DFT results

CrLiSe₂, (11-20) thin film, slab thickness ca. 7 Å, Miller indices {110} in the underlying cubic lattice, Na substitution at the outermost Li positions by GGA-PBEsol => calculated E_gap 0.00 eV
GdNbO4 (C2/c), Br substituting for O (3-fold site), 1 in 16 by PBEsol+SOC (remark: doubtful) => M_tot per cell 26.82 μ_B, maximum atom-resolved spin moment 6.720 μ_B, largest magnitude of the atomic orbital moment μ_L 0.113 μ_B